Calculated properties

stannite-type Cu2CdSiTe4 by strained cells' stresses (r2SCAN) -> AMSET input longitudinal modulus 85 GPa
ZrGeO4 (I41/a), temperature: 600 by DFT-HSE06 -> c-axis lattice thermal conductivity at 600 K from the Boltzmann transport equation with HSE06 4.92 W m-1 K-1